transition-state theory on optB88-vdW//r2SCAN+rVV10 run on non-crystalline SiO₂ with 4.1 surface OH groups per square nanometer, H2 adsorbed on a full inhibitor layer of bis(dimethylamino)dimethylsilane (bound by SiMe2(NMe2)2 + H* → SiC4H12N* + C2H7N; 2.1 per nm²), 1.45 nm² supercell, gas pressure 10 Pa (remark: r2SCAN+rVV10 missed its lab check on layers' densities and losses; one patch of a glass that a learned potential made; the slab has a lower form) finished: log10 of the equilibrium fractional coverage by the intact molecule, ignoring reactions (250 °C) = -8.1